Calculated properties

Pt₃TeSSe₄ (Cm), neutral S-on-Se antisite (site 2 of 4), periodic cell with 27 atoms; PBEsol; mean outward relaxation of the nearest neighbours around the defect: -0.030 Å; largest displacement magnitude among host-lattice atoms: 0.042 Å
Ta₂Nb₂C₃ (R3m), neutral missing Ta atom (3-fold site), periodic cell with 28 atoms; PBE; mean outward relaxation of the nearest neighbours around the defect: -0.011 Å; largest displacement magnitude among host-lattice atoms: 0.083 Å
Cs₂Te₃ (Cc), neutral missing Te atom (7-fold site), periodic cell with 30 atoms; PBE; mean outward relaxation of the nearest neighbours around the defect: -0.301 Å; largest displacement magnitude among host-lattice atoms: 0.472 Å
ordered Sn₀.₁₂₅Ge₀.₇₅Si₀.₁₂₅ (P3m1), neutral Ge-on-Sn antisite, periodic cell with 32 atoms; LDA; mean outward relaxation of the nearest neighbours around the defect: -0.112 Å; largest displacement magnitude among host-lattice atoms: 0.138 Å
Sr3Nb2TiO9 (P-3m1), neutral Sr vacancy (site 1 of 2), 30-atom cell; PBEsol; mean outward relaxation of the nearest neighbours around the defect: 0.041 Å; largest displacement magnitude among host-lattice atoms: 0.153 Å
Li₂Be₂GeS (P4mm), neutral missing S atom, periodic cell with 24 atoms; PBE; mean outward relaxation of the nearest neighbours around the defect: -0.011 Å; largest displacement magnitude among host-lattice atoms: 0.093 Å
LaBi₂FeO₆ (R3), neutral Fe-on-Bi antisite (site 1 of 2), periodic cell with 30 atoms; PBEsol; mean outward relaxation of the nearest neighbours around the defect: -0.247 Å; largest displacement magnitude among host-lattice atoms: 0.468 Å
wurtzite CdS (P63mc), neutral S vacancy, 36-atom cell; PBEsol; mean outward relaxation of the nearest neighbours around the defect: -0.398 Å; largest displacement magnitude among host-lattice atoms: 0.671 Å
cubic Laves phase YRh₂, neutral missing Y atom, periodic cell with 24 atoms; PBEsol; mean outward relaxation of the nearest neighbours around the defect: -0.059 Å; largest displacement magnitude among host-lattice atoms: 0.420 Å
Ba2SrTi3O9 (Pmm2), neutral O vacancy (site 5 of 6), 30-atom cell; PBE; mean outward relaxation of the nearest neighbours around the defect: 0.110 Å; largest displacement magnitude among host-lattice atoms: 0.117 Å
WTi₂VO₈ (Cmm2), neutral missing Ti atom (site 1 of 2), periodic cell with 24 atoms; PBE; mean outward relaxation of the nearest neighbours around the defect: 0.133 Å; largest displacement magnitude among host-lattice atoms: 0.332 Å
ScFeGe (P31m), neutral missing Fe atom, periodic cell with 27 atoms; PBE; mean outward relaxation of the nearest neighbours around the defect: 0.010 Å; largest displacement magnitude among host-lattice atoms: 0.093 Å
Mo₅As₄ (I4/m), neutral missing As atom, periodic cell with 27 atoms; r²SCAN; mean outward relaxation of the nearest neighbours around the defect: 0.025 Å; largest displacement magnitude among host-lattice atoms: 0.108 Å
Hf2CuAl3 (R-3m), neutral Cu-on-Al antisite, 24-atom cell; PBE; mean outward relaxation of the nearest neighbours around the defect: -0.048 Å; largest displacement magnitude among host-lattice atoms: 0.077 Å
MoRu (P-6m2), neutral missing Ru atom, periodic cell with 36 atoms; PBE; mean outward relaxation of the nearest neighbours around the defect: -0.006 Å; largest displacement magnitude among host-lattice atoms: 0.053 Å
TaMoSe2Te2 (P-6m2), neutral Mo-on-Ta antisite, 24-atom cell; rev-vdW-DF2; mean outward relaxation of the nearest neighbours around the defect: -0.056 Å; largest displacement magnitude among host-lattice atoms: 0.135 Å
tetragonal ZrOS, neutral missing S atom, periodic cell with 48 atoms; PBE; mean outward relaxation of the nearest neighbours around the defect: -0.045 Å; largest displacement magnitude among host-lattice atoms: 0.111 Å
ordered In₀.₂₅Ga₀.₇₅Se₀.₂₅S₀.₇₅ (P3m1), neutral In-on-Ga antisite (site 1 of 3), periodic cell with 32 atoms; PBE+D3(BJ); mean outward relaxation of the nearest neighbours around the defect: 0.125 Å; largest displacement magnitude among host-lattice atoms: 0.144 Å
Li₄Sr (P6₃/mmc), neutral missing Sr atom, periodic cell with 30 atoms; PBE; mean outward relaxation of the nearest neighbours around the defect: -0.002 Å; largest displacement magnitude among host-lattice atoms: 0.076 Å
ordered W₀.₅Mo₀.₅Se₂ (P-3m1), neutral Se-on-Mo antisite, periodic cell with 36 atoms; PBE+D3(BJ); mean outward relaxation of the nearest neighbours around the defect: 0.152 Å; largest displacement magnitude among host-lattice atoms: 0.201 Å
ordered Sc₀.₅Ga₀.₂₅Al₀.₂₅N (P3m1), neutral missing N atom (next to 4 Sc), periodic cell with 32 atoms; PBEsol; mean outward relaxation of the nearest neighbours around the defect: 0.024 Å; largest displacement magnitude among host-lattice atoms: 0.120 Å
Zr₃CN₂ (I4/mmm), neutral missing Zr atom (next to 1 C and 5 N), periodic cell with 30 atoms; r²SCAN; mean outward relaxation of the nearest neighbours around the defect: 0.140 Å; largest displacement magnitude among host-lattice atoms: 0.146 Å
BaSr₂Hf₃O₉ (P4/mmm), neutral Ba-on-Sr antisite, periodic cell with 30 atoms; PBEsol; mean outward relaxation of the nearest neighbours around the defect: 0.023 Å; largest displacement magnitude among host-lattice atoms: 0.038 Å
Cd₂ZnSSe₂ (I-4m2), neutral missing Se atom, periodic cell with 30 atoms; r²SCAN; mean outward relaxation of the nearest neighbours around the defect: -0.085 Å; largest displacement magnitude among host-lattice atoms: 0.730 Å
IrCu (P-6m2), neutral missing Ir atom, periodic cell with 36 atoms; PBEsol; mean outward relaxation of the nearest neighbours around the defect: -0.022 Å; largest displacement magnitude among host-lattice atoms: 0.059 Å
Mg₅Pb (R32), neutral missing Mg atom (next to 9 Mg and 3 Pb), periodic cell with 24 atoms; PBEsol; mean outward relaxation of the nearest neighbours around the defect: -0.026 Å; largest displacement magnitude among host-lattice atoms: 0.057 Å
Ga₂Al₂GeO₈ (Cm), neutral missing Al atom (4-fold site), periodic cell with 26 atoms; PBE; mean outward relaxation of the nearest neighbours around the defect: 0.190 Å; largest displacement magnitude among host-lattice atoms: 0.269 Å
Ta2W2GeSi7 (Cm), neutral Si vacancy (site 3 of 7), 36-atom cell; r²SCAN; mean outward relaxation of the nearest neighbours around the defect: 0.002 Å; largest displacement magnitude among host-lattice atoms: 0.102 Å
InGaAlSb₃ (Imm2), neutral missing In atom, periodic cell with 30 atoms; PBEsol; mean outward relaxation of the nearest neighbours around the defect: -0.456 Å; largest displacement magnitude among host-lattice atoms: 0.496 Å
CaPbSn2 (P2/m), neutral Sn vacancy (site 1 of 4), 24-atom cell; PBE; mean outward relaxation of the nearest neighbours around the defect: -0.031 Å; largest displacement magnitude among host-lattice atoms: 0.157 Å
Cu2HgSnS4 (I-42m), neutral S-on-Sn antisite, 32-atom cell; PBE; mean outward relaxation of the nearest neighbours around the defect: -0.006 Å; largest displacement magnitude among host-lattice atoms: 0.282 Å
Zr₅Al₂C₃ (C2/m), neutral missing Al atom, periodic cell with 30 atoms; r²SCAN; mean outward relaxation of the nearest neighbours around the defect: 0.004 Å; largest displacement magnitude among host-lattice atoms: 0.060 Å